Simulation summary

r2SCAN with HSE06 band edges run on celestine (SrSO4), Cl substitutional on O, 4c position, (x, y, z) = (0.2, 0.25, 0.54) finished: ZPL position for electron capture by a center of charge 0 = 4.18 eV, lattice reorganization energy λ (e⁻ capture, initial q = 0) = 2.15 eV, average phonon energy for electron capture in charge state 0 = 66 meV, lower-bound Huang-Rhys factor for capture of an electron by the defect with charge 0 = 32.8, classical barrier for nonradiative electron capture in the 0 charge state = 0.48 eV, peak photon energy emitted if electron capture by the 0 charge state is radiative = 2.02 eV